DFT results

We ran HSE06@PBE on the (11-20) GaBNP surface [R3m] (4.8 Å film) and found that its ionization potential (IP) is 5.8 eV.
We ran DFT-r2SCAN on the (001) MgHf2O5 surface [Cmcm] (10.4 Å film) and found that its ionization potential (IP) is 5.6 eV.
When the (100) surface of CsO3Cl [Pmn21] (9.8 Å film) is calculated with HSE06@PBE, the ionization potential (IP) is 7.3 eV.
We ran DFT-HSE06 on a Bi atom occupying a Te lattice site in a sheet of Hf3S5Te (1 in 4) and found that its ionization potential (IP) is 5.5 eV.
We ran LAK on the (11-20) surface of CsInO2 [P63/mmc] (3.4 Å film) and found that its ionization potential (IP) is 4.6 eV.
We ran DFT-PBEsol on the (001) K2NiF4-type dibarium stannate surface (13.3 Å film) and found that its ionization potential (IP) is 3.8 eV.
We ran DFT-HSE06 on a sheet of H2NiO2 [P-3m1] (1 layer) and found that its ionization potential (IP) is 4.2 eV.
When a (10-10) film of cadmium(II) telluride (CdTe) (about 12 Å thick, with Se for the outermost Te) is calculated with DFT-PBEsol, the ionization potential (IP) is 5.6 eV.